gaseous Mn(iPrCp)2 / ωB97M(2)//PBE0-D3(BJ) (remark: a ground state's spin is unsure) / energy of the sextet relative to the doublet: 118.3 kJ/mol
gaseous Fe(acnac)3, acnac: 4-methylamino-3-penten-2-onato / r2SCAN-D4//PBE0-D3(BJ) (remark: a ground state's spin is unsure) / energy of the sextet relative to the doublet: 24.3 kJ/mol / energy of the quartet relative to the doublet: 57.1 kJ/mol